Simulation summary

Formula, Method, Remark, "Energy of the Re atom at its global minimum site, bulk Re as reference [eV]", Relative energy of the deepest site (zero: adatom on pristine sheet) [eV]
Re on free-standing 1L h-BN with a single-ring hexavacancy, r2SCAN+rVV10, this method missed its lab check, 1.47, -6.26